1. polar o-phase (Pca21) ZrO₂ (001) film with 6 layers of metal ions and vacuum on both sides, polar axis c, with 1 NH3 taken up on each face per 27 Å² cell, faces named by its polarization as cut: HSE06 on r2SCAN+rVV10 geometries (remark: not checked against measurements; the film left that phase as it relaxed, and what it became depends on the search; rough, as the bare film leaves this phase) energy change from the bare film (per NH3 taken up, negative if favorable) -1.155 eV